CaHgI4 (P2/m) by r2SCAN+rVV10 → effective mass m_n* for electrons 8° away from the c axis 0.37 m₀, conduction-band effective mass along b 0.59 m₀, m_e* (8° from a*) 3.9 m₀
AlSBr (No. 12) by r2SCAN+rVV10 → electron effective mass m* 0.54 m₀
MgCoO5P (No. 2) by r2SCAN+U → elastic constant C45 5.9 GPa, elastic constant C46 11.5 GPa, elastic constant C56 10.7 GPa
Ni4ZnGa3 (P4/mmm) by r2SCAN meta-GGA → mean net atomic charge of Ni from Bader analysis -0.32 e, mean net atomic charge of Zn from Bader analysis 0.29 e, mean net atomic charge of Ga from Bader analysis 0.33 e
Tl2Ba3PuO9 (P-3m1) by r2SCAN meta-GGA → effective density of states in the valence band at 300 K 1.3e+20 cm⁻³, splitting between the top valence band and the next same-spin band 0.49 eV, energy offset to the valence-band maximum of the other spin channel 0.39 eV
ZnLaSbO (No. 129) by r2SCAN meta-GGA → ⟨V_Bader⟩(La) 20.6 Å3, ⟨V_Bader⟩(Zn) 16.0 Å3, ⟨V_Bader⟩(Sb) 35.3 Å3, ⟨V_Bader⟩(O) 13.9 Å3
Mn3Nb2Ge (No. 166) by r2SCAN meta-GGA → modulus of rigidity (G) 106 GPa, Young's modulus 249 GPa, Poisson's ratio 0.17, density 7.95 g/cm3, K 127 GPa, universal elastic anisotropy index 0.02
CdCsAsO4 (No. 11) by r2SCAN with spin–orbit coupling → valence-band spin splitting 0.00 meV, valence-band spin-splitting coefficient α 0.00 eV Å, CB spin splitting 0.00 meV, linear spin-splitting coefficient of the conduction band 0.00 eV Å